{"compound": "ordered Sn0.5Si0.5C", "space_group": "R3m, rhombohedral", "method": "PBEsol+D3", "computed E_g [eV]": 0.8}
{"compound": "ordered Sn0.5Ge0.25Si0.25", "space_group": "P21/m, monoclinic", "method": "GGA-PBEsol", "volume per atom [A^3/atom]": 28}
{"compound": "aluminum orthoniobate", "space_group": "P-4m2, tetragonal", "method": "GGA-PBEsol", "volume per atom [A^3/atom]": 10}
{"compound": "wurtzite BeTe", "space_group": "P63mc", "method": "GGA-PBE", "static relative permittivity": 8}